First-principles data

Q: What does HSE06 hybrid DFT give for Cu in an interstitial position in 4H-SiC (minimum-energy geometry along the jump path) (remark: a rival form or path lies close; not checked against measurements)?
A: The relaxation volume ΔV_rel of the +1 charge state, Fermi energy at the valence band edge is 10.1 Å³ and the relaxation volume ΔV_rel of the +1 charge state, Fermi energy at the conduction band edge is 10.5 Å³.

Task: estimate the GGA-PBEsol result for interstitial Cl in diamond cubic Si (Fd-3m) (in the lowest form on its migration path) (remark: the same calculation in r2SCAN missed its lab check).
Answer: relaxation volume ΔV_rel of the +1 charge state, Fermi energy at the valence band edge 19.3 Å³ and relaxation volume ΔV_rel of the +1 charge state, Fermi energy at the conduction band edge 16.2 Å³

Q: What does r2SCAN meta-GGA give for H in an interstitial position next to H in an interstitial position in AlN (most favourable atomic arrangement for each defect charge) (remark: the pair may not be bound; not checked against measurements)?
A: The relaxation volume ΔV_rel of the -2 charge state, Fermi energy at the valence band edge is 8.1 Å³, the relaxation volume ΔV_rel of the -2 charge state, Fermi energy at the conduction band edge is -5.4 Å³, the linear strain dependence of the formation energy under in-plane biaxial tension on (001), defect charge -2, Fermi level pinned at the valence band edge is -278 meV/% and the first derivative of the defect formation energy with respect to tensile strain, [100] uniaxial stress, q = -2, Fermi level pinned at the top of the valence band is -99 meV/%.

Q: What does r2SCAN meta-GGA give for a Hg substitutional on Hf in baddeleyite-type HfO2 (most favourable atomic arrangement for each defect charge) (remark: not checked against measurements)?
A: The relaxation volume ΔV_rel of the -2 charge state, Fermi energy at the valence band edge is 11.2 Å³, the relaxation volume ΔV_rel of the -2 charge state, Fermi energy at the conduction band edge is 9.5 Å³, the linear strain dependence of the formation energy under in-plane biaxial tension on (001), defect charge -2, Fermi level pinned at the valence band edge is -239 meV/% and the first derivative of the defect formation energy with respect to tensile strain, [100] uniaxial stress, q = -2, Fermi level pinned at the top of the valence band is -128 meV/%.

Q: What does r2SCAN meta-GGA give for a Si-on-Mo antisite in MoSi2 (I4/mmm, No. 139)?
A: The defect relaxation volume (225-site supercell) is 3.2 Å³, the distance from the point-defect atom to the closest silicon atom is 2.52 angstrom, the off-center displacement of the Si defect atom is 0.28 angstrom and the QTAIM charge of the Si defect atom is -0.02 e.

Q: What does DD-r2SCAN give for an Os substitutional on Ga in InGaZnO4 (P2/m, No. 10) (no cation disorder, lowest-energy defect geometry at each charge) (remark: not checked against measurements)?
A: The relaxation volume ΔV_rel of the +2 charge state, Fermi energy at the valence band edge is 9.9 Å³ and the relaxation volume ΔV_rel of the +2 charge state, Fermi energy at the conduction band edge is 17.3 Å³.

Q: What does r2SCAN meta-GGA give for Br on Ir's site in Ir (Fm-3m)?
A: The defect relaxation volume (216-site supercell) is 5.6 Å³, the distance from the point-defect atom to the closest iridium atom is 2.56 angstrom, the off-center displacement of the Br defect atom is 0.33 angstrom and the QTAIM charge of the Br defect atom is 0.00 e.

Task: estimate the r2SCAN meta-GGA result for a F substitutional on O next to a N substitutional on O in rutile SnO2 (most favourable atomic arrangement for each defect charge) (remark: not checked against measurements).
Answer: Ω_rel at q = 0 3.6 Å³, formation energy sensitivity to equibiaxial tensile strain in the (001) plane for the defect with charge 0, ∂E_form/∂ε -48 meV/% and slope of defect formation energy vs. axial tensile strain, uniaxial stress in the [100] direction, q = 0 -10 meV/%

Task: estimate the GGA-PBEsol result for Li in an interstitial position in monoclinic ZrO2 (P21/c, No. 14) (minimum-energy geometry along the jump path) (remark: a rival form or path lies close; not checked against measurements).
Answer: relaxation volume ΔV_rel of the +1 charge state, Fermi energy at the valence band edge 2.1 Å³ and relaxation volume ΔV_rel of the +1 charge state, Fermi energy at the conduction band edge 3.1 Å³

Task: estimate the HSE06 hybrid DFT result for an As substitutional on Si next to a B substitutional on Si in alpha-quartz SiO2 (most favourable atomic arrangement for each defect charge) (remark: not checked against measurements).
Answer: Ω_rel at q = 0 -13.6 Å³, formation energy sensitivity to equibiaxial tensile strain in the (001) plane for the defect with charge 0, ∂E_form/∂ε 54 meV/%, dE_f/dε for uniaxial stress ∥ [100] (ε > 0 in tension, q = 0, min. over orientations) 14 meV/% and dE_f/dε for uniaxial stress ∥ [100] (ε > 0 in tension, q = 0, max. over orientations) 44 meV/%